chalcopyrite copper aluminium disulphide (space group I-42d, #122) / HSE06 with spin-orbit coupling where it matters, averaged at 300 K, over all directions / avg. mh* at the HSE06 level: 1.28 mₑ [expt.: hole mass 1.1 m_e (single crystal, heavy holes, topmost valence band V1, from exciton translation mass 1.0-1.3, exciton reflectivity analysis)]
K2SnP2S6 (space group P-3) / HSE06 with spin-orbit coupling where it matters, averaged at 300 K / avg. mh* at the HSE06 level: 1.79 mₑ
Cu6SnWS8 (space group F-43m) / HSE06 with spin-orbit coupling where it matters, averaged at 300 K, over all directions / avg. mh* at the HSE06 level: 1.13 mₑ
ordered BeGeSb1.5P0.5 (space group C2, #5), carriers: both / HSE06 with spin-orbit coupling where it matters, averaged at 300 K, over all directions / avg. mh* at the HSE06 level: 0.21 mₑ
In2GeS4 (space group C2/m) / HSE06 with spin-orbit coupling where it matters, averaged at 300 K, over all directions / avg. mh* at the HSE06 level: 0.43 mₑ
CdAg2SiSe2S2 (space group C2, #5) / HSE06 with spin-orbit coupling where it matters, averaged at 300 K, over all directions / avg. mh* at the HSE06 level: 1.01 mₑ
chalcopyrite BeSiAs2 (space group I-42d), carriers: holes / HSE06 with spin-orbit coupling where it matters, averaged at 300 K, over all directions / avg. mh* at the HSE06 level: 0.38 mₑ
ullmannite-type IrSbS / HSE06 with spin-orbit coupling where it matters, averaged at 300 K, over all directions / avg. mh* at the HSE06 level: 0.458 mₑ
rhombohedral yttrium oxide fluoride / HSE06 with spin-orbit coupling where it matters, averaged at 300 K, over all directions / avg. mh* at the HSE06 level: 2.75 mₑ
MgSrGe (space group Pnma, #62) / HSE06 with spin-orbit coupling where it matters, averaged at 300 K, over all directions / avg. mh* at the HSE06 level: 0.47 mₑ
ordered In0.75Ga0.25P (space group P-43m, #215) / HSE06 with spin-orbit coupling where it matters, averaged at 300 K / avg. mh* at the HSE06 level: 0.58 mₑ
Ba4Zr3TiO12 (space group P4/mmm), carriers: holes / HSE06 with spin-orbit coupling where it matters, averaged at 300 K, over all directions / avg. mh* at the HSE06 level: 2.86 mₑ
ordered Cd0.25Zn0.75O (space group P3m1, #156) / HSE06 with spin-orbit coupling where it matters, averaged at 300 K, over all directions / avg. mh* at the HSE06 level: 2.64 mₑ
Pb4Zr3TiO12 (space group Pm) / HSE06 with spin-orbit coupling where it matters, averaged at 300 K / avg. mh* at the HSE06 level: 0.75 mₑ
Nb2AsS10 (space group P21212, #18) / HSE06 with spin-orbit coupling where it matters, averaged at 300 K / avg. mh* at the HSE06 level: 2.94 mₑ
GaInSeS2 (space group Cmc21, #36) / HSE06 with spin-orbit coupling where it matters, averaged at 300 K, over all directions / avg. mh* at the HSE06 level: 0.97 mₑ
thortveitite-type dimagnesium diphosphate / HSE06 with spin-orbit coupling where it matters, averaged at 300 K, over all directions / avg. mh* at the HSE06 level: 2.50 mₑ
GaCuSeS (space group I212121, #24) / HSE06 with spin-orbit coupling where it matters, averaged at 300 K, over all directions / avg. mh* at the HSE06 level: 0.73 mₑ
ordered LiSn0.5Ge0.5S2 (space group I-42m, #121), carriers: holes / HSE06 with spin-orbit coupling where it matters, averaged at 300 K, over all directions / avg. mh* at the HSE06 level: 0.71 mₑ
Cs2PSe5 (space group P-1) / HSE06 with spin-orbit coupling where it matters, averaged at 300 K / avg. mh* at the HSE06 level: 2.48 mₑ